Simulation summary

Task: estimate the RPBE//r²SCAN+rVV10 result for the reaction Br* + H* → HBr(g) (recombinative desorption) at two neighbouring atoms of a step's edge (Si-Br and Ge-H) on otherwise hydrogen-covered silicon (001)-(2×1) surface with SB steps in the nonrebonded configuration (in-plane supercell area 4.73 nm²) (remark: not checked against measurements; a state with two lone dangling bonds may have a lower, spin-polarized form; its electronic state is in doubt).
Answer: reaction energy ΔE_r to the isolated products 2.22 eV

Q: What does rev-vdW-DF2 give for the band of the bend of SiH bonded to three Si (6 modes per cell) at the reacting site before the step Si-H* + Hf(NEtMe)4 → Si-Hf(NEtMe)3* + HNEtMe on Si(100)-(2×1), with one H on each dimer atom (1.2 nm² cell)?
A: The intensity-weighted average harmonic wavenumber is 591 1/cm.

Q: What does r²SCAN+rVV10 give for the reaction Hf* + F* + H2(g) → HfH* + HF(g) at a top Hf atom (originally bonded to 6 F) on amorphous HfF4 (1.39 nm² cell) (remark: not checked against measurements; one site of one small amorphous model)?
A: The ligand-uptake reaction energy is 2.37 eV.

Q: What does ωB97X-D3(BJ) give for the gas-phase oxidative addition Ru(PhEt) + CH3OH → RuH(CH3O)(PhEt) (PhEt: ethylbenzene)?
A: The O–H distance in the product (broken bond) is 2.52 Å, the BO_Mayer(O–H) of the broken bond in the product is 0.00, the d(Ru–O) of the new bond in the product is 1.91 Å, the MBO of the newly formed Ru–O bond in the product is 0.76, the d(Ru–H) of the new bond in the product is 1.61 Å and the MBO of the newly formed Ru–H bond in the product is 0.93.

Task: estimate the r²SCAN-D4//ωB97X-D3(BJ) result for the reactant complex of the gas-phase ligand exchange Sc(MeCp)3 + AlH3 → ScH(MeCp)2 + AlH2(MeCp) (total electron spin 0) (remark: not checked against measurements).
Answer: ΔH(298 K) relative to separated reactants -84.1 kJ/mol

Q: What does r²SCAN-D4//ωB97X-D3(BJ) give for gaseous SbH3 (name: antimony trihydride) (remark: not checked against measurements)?
A: The vertical ionization potential is 9.83 eV and the adiabatic ionisation energy is 9.29 eV.

Q: What does ωB97M-V without VV10//ωB97X-D3(BJ) give for gaseous GeHFCl (name: chlorofluorogermyl radical)?
A: The dipole moment is 2.25 D.

Task: estimate the PBE0-D3(BJ) on r²SCAN+rVV10 geometries result for the reaction Y-O + H2O → Y-OH + H-O of one molecule with one Y-O bond in amorphous Y2Si2O7 (at one 2.31 Å bond picked as typical, with the attacked Y bonded to 7 O, and the leaving O to 1 Si and 2 Y at angles of 87° and 127° to the bond) (remark: barely checked against measurements; a learned potential made the glass; other bonds change too; probably about 0.2 eV too low, to judge by coupled cluster on molecules; the search is unsure in glasses with a metal; the highest of 2 saddles; the H passes by way of another atom; includes the molecule's move from another atom, where it may react more easily; the attacked bond doesn't fully break).
Answer: activation energy relative to the molecule's lowest-energy state next to the bond 0.81 eV